First-principles data

scheelite-type CsTcO4 in I41/a was studied in r2SCAN, where its calculated Eg (direct) equals 4.06 eV.